First-principles data

We ran r²SCAN on an O atom (bonded to 1 In and 2 Zn; 3.97 Å from the defect) at interstitial H (charge -1; as a hydroxyl; nearest metals Zn at 2.6 Å, In at 2.8 Å, In at 2.8 Å, Zn at 2.9 Å and Zn at 3.1 Å) in amorphous InGaZnO4 of low density (4.75 g/cm³) (remark: such values missed their lab check; a learned potential made the glass; it may ionize in a larger cell; metals trap two of the electrons, and in HSE06 such forms are almost never as stable as charge +1) and found that its quadrupole coupling C_Q of ¹⁷O is 6.41 MHz and its field-gradient asymmetry η is 0.31.